crystal; symmetry; system; method; remark; result
hexagonal aluminum nitride; No. 186; substitutional Ti on the Al site at a pure-screw threading dislocation (b = c), Burgers vector b = [0001], ξ ∥ [0001], most stable core structure found, defect spacing of 10.0 Å along the dislocation line; HSE06 on r2SCAN geometries; the same calculation in r2SCAN missed its lab check in Si; "binding energy to the dislocation (positive if they attract, Fermi level at mid-gap, charge 0 at the core and +1 in the bulk) 1.27 eV; binding energy to the dislocation (positive if they attract, charge +1) 1.19 eV; binding energy to the dislocation (positive if they attract, charge 0) 2.01 eV; binding energy to the dislocation (positive if they attract, charge -1) 3.45 eV"
hexagonal ruthenium; No. 194; (0001) cleavage with Mo replacing Ru atoms at the fracture plane, Mo areal density 3.95 nm⁻², i.e. 1 per 4 in-plane primitive cells, uncharged cell, interlayer spacing 2.13 Å at the cut; PBEsol on rescaled r2SCAN geometries; not checked against measurements; "change in the rigid work of separation per Mo atom (from the pure crystal's) 0.05 eV; peak traction (in rigid separation, estimated at r2SCAN's peak opening) 42.0 GPa; relative change in the peak traction (from the pure crystal's, estimated at r2SCAN's peak opening) -0.2 %"
Co(iPr-amd)2 adsorbed on Co/Si-terminated CoSi(100) precovered with 2.6 CH3 per nm²; -; 1.56 nm² cell, iPr-amd: N,N'-diisopropylacetamidinate; RPBE//rev-vdW-DF2; "the same calculation in rev-vdW-DF2 missed its lab check on clean surfaces; a bond is so stretched that an adsorbate may be little more than its pieces; may be bound too weakly, as this method favours another spin"; adsorption energy (negative if bound) 1.28 eV
the reaction H2O* → OH* + H* on Ir(211) precovered with 1.6 (MeCp) per nm²; -; 1.82 nm² cell; r2SCAN+rVV10//rev-vdW-DF2; "the same calculation in rev-vdW-DF2 missed its lab check on clean surfaces' barriers; any barrier to entering the layer is left out"; energy of the transition state relative to the gas-phase reactant -0.19 eV
InMe3 adsorbed on diamond(111), with one H on each top C atom; -; coverage 1.14 per nm², intact; r2SCAN+rVV10; -; "net Bader charge on the adsorbate -0.04 e; vacuum level shift on adsorption 0.14 eV"
hydroxylated h-La₂O₃(0001) (10.0 OH nm⁻²); -; "band of the bend of OH bonded to Hf and two La (the 4th highest in wavenumber of 4 such; one mode per cell) at the reacting site after the step O-HfCl3* + H2O → O-HfCl2(OH)* + HCl (earlier: HfCl4 binds at O-H and loses Cl as HCl), cell covering 1.2 square nanometres"; PBEsol; "not checked against measurements; one of several forms of this termination; the product may have lower forms; less sure, as it couples to atoms that were held; rough, from few k-points"; infrared intensity (per cell, summed over both in-plane directions) 110 km/mol
NiSi; Pnma; As-C pair (As on Si's site and C off-centre on a vacant Ni site), MnP type structure, 96-site supercell, 3.41 Å apart, on lattice sites 3.93 Å apart, sharing 1 host neighbour, C beside 4 Si and 1 Ni; RPBE on rescaled r2SCAN geometries; "not checked against measurements; may include binding to the vacancy beside C; the interaction reaches far, so further shells and periodic images may matter"; binding energy (positive if they attract) 0.107 eV
rutile SnO2; P42/mnm; N on O's site, net spin 0 μB at charge +5 and 1 μB at charge +4; HISS; "it has rearranged away from the named sites; the same atoms are lower as another defect; an unsure charge correction; such barriers missed their lab check, and real ones can be far lower"; "Marcus capture barrier (electron capture at charge +5) 0.33 eV; classical capture barrier from the configuration-coordinate curves (hole capture at charge +4) 0.14 eV; Marcus capture barrier (hole capture at charge +4) 0.13 eV"
α-cristobalite SiO₂(101) surface carrying 4.9 Si-H per nm²; -; "C atom (in C2H5O2; bonded to H, 2 O and C) of reacted acetic acid (turned into C2H5O2 (with H from the slab, on Si)), θ = 0.61 nm⁻²"; PBEsol ΔSCF on r2SCAN+rVV10 geometries; "not checked against measurements; other products may be lower"; core-level C 1s binding-energy shift (relative to C bonded to 2 O and C in gaseous AcOH) -1.68 eV
a free-standing (100) film of 6 cation layers cut from polar orthorhombic (Pca21) HfO2; -; polar axis c, 1×2 cell, bare, doped with 1 Ba for Hf and 1 O vacancy per 51 Å² cell, dopants in the middle layers; r2SCAN on r2SCAN+rVV10 geometries; not checked against measurements; "solution energy (taking up rock-salt BaO and giving off monoclinic HfO2) 1.761 eV per Ba; magnitude of the change on doping in the vacuum-level step 0.94 eV"
ScF3(100) at its sixfold site; -; reaction Sc* + 3 F* + 2 PMe3(g) → Sc vacancy + ScF3(PMe3)2(g) at a top Sc atom (originally bonded to 6 F), 1.62 nm² cell; r2SCAN+rVV10; "not checked against measurements; includes a rearrangement of the surface; the vacancy's form may be peculiar to r2SCAN+rVV10"; overall reaction energy per atom removed 2.34 eV
cubic ordered Mg₀.₇₅Cd₀.₂₅Te; No. 215; interstitial Ta, ordered alloy; r2SCAN+rVV10; "the spin is unsure; a lower state may be missing"; "unpaired electrons (charge +3) 2; unpaired electrons (charge +2) 3; unpaired electrons (charge +1) 2; local moment on the Ta atom (charge +3, in its PAW sphere) 1.33 μB; local moment on the Ta atom (charge +2, in its PAW sphere) 1.81 μB; local moment on the Ta atom (charge +1, in its PAW sphere) 1.31 μB"
bare rutile TiO2(110); -; reaction ZnEt2 → ZnEt* + Et* (dissociative adsorption), 1.15 nm² cell; r2SCAN+rVV10; "not checked against measurements; sensitive to the slab's thickness"; "adsorption energy before reaction (negative if bound) -1.03 eV; reaction energy (from the separated reactants to the product) -1.47 eV"
gas-phase reaction [Cd(OMe)2]2 → 2 Cd(OMe)2; -; -; a collision-limit estimate on PBE0-D3(BJ); not checked against measurements; log10 of an upper bound on the high-pressure rate constant in s⁻¹ (200 °C) 2.8
monoclinic HfO2; P21/c; C on O's site next to La on Hf's site, charge 0, spin 1/2, on the O site with 4 Hf at a mean 2.20 Å, about C1 symmetry, nucleus: C with 1 O at 1.40 Å, 3 Hf at 2.13 to 2.49 Å and 1 La at 2.56 Å, part of the defect and with the most spin; HSE06; -; "isotropic ¹³C hyperfine coupling a 38.7 MHz; axial ¹³C hyperfine coupling b (A∥ = a + 2b) 55.5 MHz; net spin on the atom (in its Voronoi cell) 0.595 electrons; net s spin on the atom (in its PAW sphere) 0.015 electrons; net p spin on the atom (in its PAW sphere) 0.293 electrons"
SrTiO₃/CaTiO₃ superlattice (perovskite structure, (001) orientation); -; 3 and 1 cation planes in turn, stress-free, space group Pmc21, pseudocubic axes a ≤ b, single domain at 0 K and fixed strain; r2SCAN+rVV10 with PBEsol's Born charges and ε∞; "this method missed its lab check; functionals disagree over twofold along one direction; the cell is polar, so this may be a frozen ferroelectric's response; omits the quantum motion that keeps real SrTiO3 non-polar"; "lowest principal static permittivity 201; middle principal static permittivity 210; highest principal static permittivity 424"
α-In₂Se₃-type In₂S₃ bilayer with the fourfold sides facing outward, sliding AbBcA BaCcB → AbBcA CbAaC; -; at 1 GPa vertical pressure, sites listed from the bottom up, capitals for anions; rev-vdW-DF2; "not checked against measurements; a layer's own planes slip at some shifts, so it may keep its form only by symmetry"; "energy of a shear domain wall (Frenkel-Kontorova model) 0.875 eV/nm; energy of a tensile domain wall (Frenkel-Kontorova model) 1.544 eV/nm; width of a tensile domain wall (Frenkel-Kontorova model) 4.87 nm"
gaseous SnI2; -; name: tin diiodide; G0W0@ωB97X-D3(BJ)//ωB97X-D3(BJ); not checked against measurements; "binding energy of occupied level 8 (counted from the highest, with levels of like energy grouped) 20.7 eV; binding energy of occupied level 9 (counted from the highest, with levels of like energy grouped) 21.3 eV"
bare TiSi₂ (001) substrate (C54 phase); -; "surface Si atom (bonded to 4 Ti, and to Hf of the adsorbate; 0.1 Å above the adsorbate-free surface's top heavy atom) beside intact adsorbed HfCp(NMe2)3, θ = 0.64 nm⁻²"; r2SCAN ΔSCF on r2SCAN+rVV10 geometries; "its lab check passed, but had no case like this; the thin slab distorts; the surface is metastable, as it has a lower form; partly dissociated, with a bond stretched by over 18%; at best metastable, as a reacted form is lower"; "core-level Si 2p3/2 binding energy (from the Fermi level, calibrated to one measured line) 99.07 eV; core-level Si 2p3/2 binding-energy shift (relative to the substrate's own line) 0.09 eV; initial-state part of the Si 2p3/2 shift (relative to the substrate's own line) 0.23 eV; final-state (screening) part of the Si 2p3/2 shift (relative to the substrate's own line) -0.14 eV"
β-gallium(III) oxide; -; complex formed by a substitutional Ca impurity at the Ga site and a Ga vacancy, 4-fold O-coordinated Ga site (mean distance 1.84 Å) and 6-fold O-coordinated Ga site (mean distance 2.00 Å), total magnetic moment 1 μB for q = -1 and 0 μB for q = -2; r2SCAN; "one charge is never the lowest (negative U); the carrier changes its orbital on the way; the host also self-traps holes; from an extrapolated curve; such barriers missed their lab check, and real ones can be far lower"; classical capture barrier from the configuration-coordinate curves (hole capture at charge -2) 0.07 eV
gas-phase protolysis Ni(EtCp)2 + N2H4 → Ni(NH2NH)(EtCp) + EtCpH; -; EtCpH: 1-ethylcyclopentadiene; ωB97M-V//ωB97X-D3(BJ); this method missed its lab check on activation energies; activation enthalpy at 298 K (from separated reactants, triplet path) 121.4 kJ/mol
gallium zinc oxide (amorphous, 5 Ga per 1 Zn); -; O atom (bonded to 2 Ga and 2 Zn at 1.87 to 2.22 Å), non-defective cell, melt-quench realization 5; r2SCAN with semicore states; "such values missed their lab check; a learned potential made the glass; the sign means little, as η is near 1"; quadrupole coupling C_Q of ¹⁷O -3.34 MHz
regular N atom near the interface of Si₃N₄ on Si(001); -; 2.3 Å into the amorphous Si3N4 from interface 2, total charge +1, reaction: H in a bond of the channel → H on the interface's N; HSE06 + transition-state theory with a kT/h prefactor; "one path at one site in one model; not checked against measurements"; "log10 of the zero-point-corrected forward rate per second (at 125 °C) -14.0; log10 of the zero-point-corrected forward rate per second (at 400 °C) -2.8; log10 of the zero-point-corrected reverse rate per second (at 125 °C) -10.0; log10 of the zero-point-corrected reverse rate per second (at 400 °C) -0.4"
diffusion of the pair of substitutional Ag and a vacancy on Al sites along the Σ5 (310)[001] symmetric tilt grain boundary in CsCl-type IrAl; -; -; PBEsol; "not checked against measurements; a path might leave an antisite behind"; "migration barrier (along [1-30]) 5.15 eV; migration barrier in the easiest direction minus the bulk's -1.67 eV; migration barrier in the easiest direction minus the bulk's, plus the segregation energy -2.19 eV"